DFT results

Au6Mg8Sc (#148); r²SCAN; absorption of a small sphere in water (400 to 700 nm) 16 μm²/μm³; absorption of a small sphere in water (700 to 1350 nm) 5.4 μm²/μm³
ordered Mg0.75Zn0.25Pd3 (#123); r²SCAN; absorption of a small sphere in water (400 to 700 nm) 17 μm²/μm³; absorption of a small sphere in water (700 to 1350 nm) 5.2 μm²/μm³
Sr2ZnBi5 (I4mm); r²SCAN+rVV10; absorption of a small sphere in water (400 to 700 nm) 19 μm²/μm³; absorption of a small sphere in water (700 to 1350 nm) 3.5 μm²/μm³
Sn4Pd15Zr (#123); r²SCAN; absorption of a small sphere in water (400 to 700 nm) 13 μm²/μm³; absorption of a small sphere in water (700 to 1350 nm) 2.8 μm²/μm³
Co2GeP (P21/c); r²SCAN; absorption of a small sphere in water (400 to 700 nm) 12 μm²/μm³; absorption of a small sphere in water (700 to 1350 nm) 2.6 μm²/μm³
In2Pt2Y (#129); r²SCAN; absorption of a small sphere in water (400 to 700 nm) 22 μm²/μm³; absorption of a small sphere in water (700 to 1350 nm) 5.1 μm²/μm³
Al3Ga2Y2 (#12); r²SCAN; absorption of a small sphere in water (400 to 700 nm) 12 μm²/μm³; absorption of a small sphere in water (700 to 1350 nm) 4.4 μm²/μm³
UEu2F8 (#139); r²SCAN+U; absorption of a small sphere in water (400 to 700 nm) 0.71 μm²/μm³; absorption of a small sphere in water (700 to 1350 nm) 0.01 μm²/μm³
AlPtYb (#62); r²SCAN; absorption of a small sphere in water (400 to 700 nm) 21 μm²/μm³; absorption of a small sphere in water (700 to 1350 nm) 4.7 μm²/μm³
BaYPd2In4 (Amm2); r²SCAN; absorption of a small sphere in water (400 to 700 nm) 15 μm²/μm³; absorption of a small sphere in water (700 to 1350 nm) 5.9 μm²/μm³
Ga2NiYb (#63); r²SCAN; absorption of a small sphere in water (400 to 700 nm) 18 μm²/μm³; absorption of a small sphere in water (700 to 1350 nm) 5.7 μm²/μm³
AgFeY2C (#123); r²SCAN; absorption of a small sphere in water (400 to 700 nm) 18 μm²/μm³; absorption of a small sphere in water (700 to 1350 nm) 9.2 μm²/μm³
SnNbTa (#107); r²SCAN; absorption of a small sphere in water (400 to 700 nm) 11 μm²/μm³; absorption of a small sphere in water (700 to 1350 nm) 4.1 μm²/μm³
WNb2S6 (#12); r²SCAN+rVV10; absorption of a small sphere in water (400 to 700 nm) 17 μm²/μm³; absorption of a small sphere in water (700 to 1350 nm) 4.7 μm²/μm³
ZnRu2V (#63); r²SCAN; absorption of a small sphere in water (400 to 700 nm) 7.2 μm²/μm³; absorption of a small sphere in water (700 to 1350 nm) 2.3 μm²/μm³
NbZr4C5 (#139); r²SCAN; absorption of a small sphere in water (400 to 700 nm) 13 μm²/μm³; absorption of a small sphere in water (700 to 1350 nm) 7.3 μm²/μm³
Zr6C2O (#58); r²SCAN; absorption of a small sphere in water (400 to 700 nm) 17 μm²/μm³; absorption of a small sphere in water (700 to 1350 nm) 6.5 μm²/μm³
In2ZnBa3 (#65); r²SCAN; absorption of a small sphere in water (400 to 700 nm) 33 μm²/μm³; absorption of a small sphere in water (700 to 1350 nm) 6.8 μm²/μm³
PtZr2 (#62); r²SCAN; absorption of a small sphere in water (400 to 700 nm) 14 μm²/μm³; absorption of a small sphere in water (700 to 1350 nm) 4.8 μm²/μm³
Ga3Zn4Ba2Si (#115); r²SCAN; absorption of a small sphere in water (400 to 700 nm) 15 μm²/μm³; absorption of a small sphere in water (700 to 1350 nm) 6.9 μm²/μm³
Sm9Sb5O5 (P4/n); r²SCAN; absorption of a small sphere in water (400 to 700 nm) 11 μm²/μm³; absorption of a small sphere in water (700 to 1350 nm) 5.5 μm²/μm³
Ni4Ca2Ge3Si (#115); r²SCAN; absorption of a small sphere in water (400 to 700 nm) 29 μm²/μm³; absorption of a small sphere in water (700 to 1350 nm) 5.0 μm²/μm³
Pt2Sc3Si3 (#63); r²SCAN; absorption of a small sphere in water (400 to 700 nm) 15 μm²/μm³; absorption of a small sphere in water (700 to 1350 nm) 5.6 μm²/μm³
RhMg3Sr (#11); r²SCAN; absorption of a small sphere in water (400 to 700 nm) 25 μm²/μm³; absorption of a small sphere in water (700 to 1350 nm) 4.7 μm²/μm³
Pb3Sr5 (#140); r²SCAN; absorption of a small sphere in water (400 to 700 nm) 17 μm²/μm³; absorption of a small sphere in water (700 to 1350 nm) 2.9 μm²/μm³
CmCuZnP2 (P3m1); r²SCAN; absorption of a small sphere in water (400 to 700 nm) 9.5 μm²/μm³; absorption of a small sphere in water (700 to 1350 nm) 2.5 μm²/μm³
NiGeSe (#29); r²SCAN; absorption of a small sphere in water (400 to 700 nm) 8.8 μm²/μm³; absorption of a small sphere in water (700 to 1350 nm) 2.1 μm²/μm³
AuPdMg6 (#139); r²SCAN; absorption of a small sphere in water (400 to 700 nm) 12 μm²/μm³; absorption of a small sphere in water (700 to 1350 nm) 2.5 μm²/μm³
RhMgSc (#62); r²SCAN; absorption of a small sphere in water (400 to 700 nm) 17 μm²/μm³; absorption of a small sphere in water (700 to 1350 nm) 4.8 μm²/μm³
Y3Sr2Te6 (#12); r²SCAN+rVV10; absorption of a small sphere in water (400 to 700 nm) 4.8 μm²/μm³; absorption of a small sphere in water (700 to 1350 nm) 1.9 μm²/μm³
NiFeTi2 (#123); r²SCAN; absorption of a small sphere in water (400 to 700 nm) 12 μm²/μm³; absorption of a small sphere in water (700 to 1350 nm) 5.9 μm²/μm³
Ag2Ti (#191); r²SCAN; absorption of a small sphere in water (400 to 700 nm) 21 μm²/μm³; absorption of a small sphere in water (700 to 1350 nm) 3.7 μm²/μm³